First-principles data

With LAK on r2SCAN geometries, we obtain for an O atom (bonded to 3 In and 1 Ga at 1.94 to 2.42 Å) in amorphous In-Ga oxide (In:Ga = 2:1) (defect-free, quenched sample 2) (remark: such values missed their lab check; a learned potential made the glass) a NQCC C_Q for ¹⁷O of -1.20 MHz.